Calculations on MnTiTe4 (space group P-3m1) with r²SCAN+rVV10 yield a theoretical band gap in the presence of spin-orbit coupling of 0.00 eV. With DFT (r2SCAN), we obtain for Ir6Sc2P (space group Fm-3m) a theoretical band gap in the presence of spin-orbit coupling of 0.00 eV. Calculations on BiAl2Au2 (space group I4/mmm) with DFT (r2SCAN) yield a theoretical band gap in the presence of spin-orbit coupling of 0.00 eV. With r²SCAN+U, we obtain for Ti4AcCa3O12 (space group Pm) a theoretical band gap in the presence of spin-orbit coupling of 0.00 eV. With DFT (r2SCAN), we obtain for Li4Mg2HgGa (space group P-4m2) a theoretical band gap in the presence of spin-orbit coupling of 0.00 eV. With DFT (r2SCAN), we obtain for AlAuPd4 (space group C2/m) a theoretical band gap in the presence of spin-orbit coupling of 0.00 eV. With DFT (r2SCAN), we obtain for Au2NiCa8 (space group C2/m) a theoretical band gap in the presence of spin-orbit coupling of 0.00 eV. With hybrid DFT (HSE06), we obtain for Ag5PTe2S4 (space group Amm2) a theoretical band gap in the presence of spin-orbit coupling of 0.15 eV. With hybrid DFT (HSE06), we obtain for Li4FeSbPo2O12 (space group P1) a theoretical band gap in the presence of spin-orbit coupling of 1.76 eV. Calculations on PtLa2As2 (space group P6_3/mmc) with hybrid DFT (HSE06) yield a theoretical band gap in the presence of spin-orbit coupling of 0.00 eV. Calculations on RhCo5Te12 (space group C2/m) with hybrid DFT (HSE06) yield a theoretical band gap in the presence of spin-orbit coupling of 0.00 eV. With DFT (r2SCAN), we obtain for Ta2W (space group C2/m) a theoretical band gap in the presence of spin-orbit coupling of 0.00 eV. With r²SCAN+rVV10, we obtain for La4Sb3Te (space group I4/mmm) a theoretical band gap in the presence of spin-orbit coupling of 0.00 eV. Calculations on Sn2Ga3FeY3 (space group P-62m) with DFT (r2SCAN) yield a theoretical band gap in the presence of spin-orbit coupling of 0.00 eV. Calculations on Ta3InS6 (space group P6_3/mcm) with hybrid DFT (HSE06) yield a theoretical band gap in the presence of spin-orbit coupling of 0.00 eV. Calculations on SnFe2Sb2 (space group C2/c) with DFT (r2SCAN) yield a theoretical band gap in the presence of spin-orbit coupling of 0.00 eV. Calculations on AuPdBa6 (space group P-31c) with DFT (r2SCAN) yield a theoretical band gap in the presence of spin-orbit coupling of 0.00 eV. With DFT (r2SCAN), we obtain for Ni2LaSbAs (space group P4/nmm) a theoretical band gap in the presence of spin-orbit coupling of 0.00 eV. Calculations on SnAu3Ba (space group P4/nmm) with DFT (r2SCAN) yield a theoretical band gap in the presence of spin-orbit coupling of 0.00 eV. Calculations on PtAsBr (space group P4_2/mmc) with hybrid DFT (HSE06) yield a theoretical band gap in the presence of spin-orbit coupling of 0.00 eV. Calculations on Pd3PtSb2 (space group Cmc21) with hybrid DFT (HSE06) yield a theoretical band gap in the presence of spin-orbit coupling of 0.00 eV. With DFT (r2SCAN), we obtain for ZnHgF6 (space group P-1) a theoretical band gap in the presence of spin-orbit coupling of 0.00 eV. With hybrid DFT (HSE06), we obtain for Sn2Ni7SiP2 (space group I4/mmm) a theoretical band gap in the presence of spin-orbit coupling of 0.00 eV. With r²SCAN+U, we obtain for Zn2Ni3SbO8 (space group R-3m) a theoretical band gap in the presence of spin-orbit coupling of 0.00 eV.